{"compound": "monoclinic Mo3Si3C5", "space_group": "Cm, #8", "method": "PET-OMat-S (machine-learned potential)", "lowest optical phonon at the zone centre (negative if imaginary) [cm⁻¹]": 140.1}
{"compound": "double perovskite strontium copper tungstate", "method": "AM05", "net magnetic moment [μB/atom]": 0.07}